Computed values

Crystal; Symmetry; Case; Method; Remark; Result
amorphous Ga-Zn-O with Ga:Zn = 5:1; -; "Ga atom (neighbours O at 1.90, 1.90, 1.94, 1.95 and 2.00 Å; nearest metal Ga at 2.98 Å; 4.97 Å from the defect) at an O vacancy (charge +1; the missing O was bonded to 1 Ga and 2 Zn; nearest metals Ga at 1.9 Å, Zn at 2.3 Å, Zn at 2.5 Å, Ga at 3.3 Å and Ga at 3.5 Å)"; HSE06 on r2SCAN geometries; "a learned potential made the glass; this form is never the stable one in HSE06"; "Ns↑ − Ns↓ in the atom's PAW sphere 0.004 electrons; p-orbital spin population in the atom's PAW sphere 0.003 electrons; d contribution to the atomic spin moment inside the PAW sphere 0.001 electrons"
freestanding (110)-oriented tetragonal ZrO2 (P42/nmc) thin film with a thickness of 8 cation layers; -; H2O adsorbed on both surfaces at 2 per 26 Å² each, indexed to lattice parameters 3.6, 3.6 and 5.2 Å; PBEsol on r2SCAN+rVV10 geometries; "not checked against measurements; sensitive to the arrangement of H"; unsigned vacuum potential jump ΔV_vac between opposite faces 0.00 eV
H-terminated Si(001)-(2×1); -; reaction H* + H* → H2(g) (recombinative desorption) at neighbouring atoms of two dimers in one row (Si-H and Si-H), in-plane supercell area 2.36 nm²; ωB97M-V//r2SCAN+rVV10; not checked against measurements; "reaction energy including product desorption 2.71 eV; ΔE_rxn (adsorbed products, before desorption) 2.66 eV; product desorption energy 0.06 eV"
CH-covered Ru(10-15); -; slab cell with a surface area of 1.35 nm²; rev-vdW-DF2; -; "work function for an areal density of 0.7 adsorbates per nm² 4.82 eV; q_Bader per adsorbate (average, 0.7 nm⁻²) -0.59 e; work function for an areal density of 3.0 adsorbates per nm² 4.61 eV; q_Bader per adsorbate (average, 3.0 nm⁻²) -0.59 e; work function for an areal density of 5.9 adsorbates per nm² 4.43 eV; q_Bader per adsorbate (average, 5.9 nm⁻²) -0.57 e"
Al + In system (two neutral atoms in free space); -; best candidate found for the electronic ground state; scalar-relativistic r2SCAN; -; "HOMO eigenvalue at an interatomic distance of 0.2 Å -4.49 eV; HOMO eigenvalue at an interatomic distance of 0.25 Å -5.07 eV; HOMO eigenvalue at an interatomic distance of 0.3 Å -5.87 eV; HOMO eigenvalue at an interatomic distance of 0.35 Å -7.36 eV; HOMO eigenvalue at an interatomic distance of 0.4 Å -6.99 eV; HOMO eigenvalue at an interatomic distance of 0.45 Å -6.43 eV"
gas-phase reaction Zn(OtBu)2 + HF → ZnF(OtBu) + tBuOH; -; -; PBE0-D3(BJ); "not checked against measurements; the saddle lies below the separated products; the reactants first form a complex; the barrier from the reactants' complex may be much higher"; "single-step enthalpy barrier at 298 K from separated reactants -54.7 kJ/mol; entropic term ΔS‡ of the one-step barrier at 298 K and 1 bar, measured from separated reactants -146 J/(mol K)"
hydrolytic Si–O bond scission in water for the SiH2(OH)–OSiH3 cluster model of hydrogen silsesquioxane (HSQ); -; in neat water with 3 additional explicit waters, associative route; ωB97M-V/SMD//B3LYP-D4; "this method missed its lab check; the change with temperature is unreliable"; "Gibbs energy of activation at 80 °C taken as the largest increase from the reactants or any preceding minimum 96.6 kJ/mol; log10 of the pseudo-first-order Eyring rate constant per bond in s⁻¹ at 80 °C in pure water -1.4; Gibbs energy of activation at 160 °C taken as the largest increase from the reactants or any preceding minimum 111.5 kJ/mol; log10 of the pseudo-first-order Eyring rate constant per bond in s⁻¹ at 160 °C in pure water -0.5"
bilayer HfS2 in antiparallel alignment as it slides from the AbC AcB to the AbC BaC configuration; -; biaxial strain of -2%, stacking sequence read from the bottom up, capital letters denote anions; rev-vdW-DF2; "not checked against measurements; sensitive to the choice of valence shells"; "layer-layer binding energy 18.72 meV/Å^2; energy barrier for interlayer sliding 11.22 meV per unit cell; sliding energy barrier per unit area 1.031 meV/Å^2; peak interlayer shear stress τ_max 253 MPa"
N on O's site in amorphous In-Ga oxide (In:Ga = 3:1); -; at an O site originally bonded to Ga at 1.95 Å, In at 2.14 Å, In at 2.26 Å, In at 2.45 Å; r2SCAN meta-GGA; "a learned potential made the glass; not checked against measurements, and a related check on crystals missed; one site in one model"; transition level (+1/-1) above Ev 0.78 eV
(0001) face of beta-Si3N4 carrying 6.0 NH2 sites and 6.0 NH sites per nm²; -; band of the scissor of NH2 bonded to Si (one mode per cell) at the reacting site after the step N-HfCl3* + NH3 → N-HfCl2(NH2)* + HCl (earlier: HfCl4 binds at N-H and loses Cl as HCl), 1.5 nm² per periodic cell; rev-vdW-DF2; "such values missed their lab check in r2SCAN+rVV10; the product may have lower forms"; wave number (harmonic) 1553 1/cm
a-InGaZnO (In:Ga:Zn = 1:1:4); -; "Zn atom (bonded to 4 O; 3.58 Å from the defect) at an O vacancy (charge 0; the missing O was bonded to 1 In and 3 Zn; nearest metals Zn at 1.5 Å, Zn at 1.7 Å, In at 1.9 Å, Zn at 2.5 Å and Zn at 3.6 Å)"; r2SCAN meta-GGA; "not checked against measurements; a learned potential made the glass; with the core hole its sign may differ"; "initial-state Zn 1s core-level shift (CLS) from the mean Zn binding energy in the defect-free film 0.37 eV; initial-state Zn 1s core-level binding energy shift relative to the same atom in the defect-free structure -0.07 eV"
polar orthorhombic (Pca2_1) Hf0.5Zr0.5O2, La on 6.25% of cation sites, Sc on 6.25% of cation sites, compensating O vacancies on 3.12% of O sites; -; unstressed, one Hf14Zr14La2Sc2O62 special quasi-random structure, single-domain, long axis labelled 1, positive 3 along the polarization relative to the fluorite parent phase; r2SCAN+rVV10; the polar phase is strongly distorted; "clamped-ion piezoelectric constant e33 0.45 C/m²; internal-strain term of e33 -1.02 C/m²; frozen-ion elastic constant C33 428 GPa"
bixbyite In2O3; Ia-3; tungsten replacing indium, indium site of C2 point symmetry, charge q = +3, scattering from mobile carriers omitted, [defect] = 1 × 10²⁶ m⁻³; PBEsol (partly with r2SCAN force constants) + T-matrix and Boltzmann transport; "the same calculation in r2SCAN missed its lab check on dopants that give free carriers; the defect's scattering is probably a little low"; "κL at 200 K 15.4 W/(m K); κL at 400 K 7.71 W/(m K); κL at 600 K 5.40 W/(m K)"
tetragonal P4mm KNbO3(001) slab between two Ni-terminated NiAl(001) contacts held at the same potential; -; 17 cation planes thick, ending in KO, CsCl-type NiAl strained to fit the film, abrupt single-domain model, at the interface that the polarization points away from; r2SCAN+rVV10; not checked against measurements; "number of contacts per unit area between film O and electrode Ni atoms 6.3 per nm²; shortest contact distance between film O and electrode Ni atoms 1.82 Å; average O(film)–Ni(electrode) bond length 1.82 Å; number of contacts per unit area between film K and electrode Ni atoms 31.7 per nm²; shortest contact distance between film K and electrode Ni atoms 2.50 Å; average K(film)–Ni(electrode) bond length 3.33 Å"
body-centered cubic Sr; -; r2SCAN-relaxed structure; r2SCAN + Boltzmann transport with a constant mean free path; not checked against measurements; "three-axis average of the transverse orbital MR at a field-mean free path product of 100 T nm 4.2 %; three-axis average of the transverse orbital MR at a field-mean free path product of 1000 T nm 95 %; three-axis-averaged longitudinal orbital magnetoresistance at Bλ = 100 T·nm 3.5 %; three-axis-averaged longitudinal orbital magnetoresistance at Bλ = 1000 T·nm 79 %"
second transition state in the aqueous cleavage of the Si-H bond of Si(OSiH3)2(SiH3)-H (a cluster model of silicon's native oxide) by water; -; "3 further explicit waters, in pure water, associative path; at this point: Si-H breaks and 2 H transfers"; ωB97M-V/SMD//B3LYP-D4; -; "Si–H(leaving group) Wiberg bond index 0.45; IAO-derived charge of the silicon center 1.35 e; IAO charge on the leaving H -0.32 e"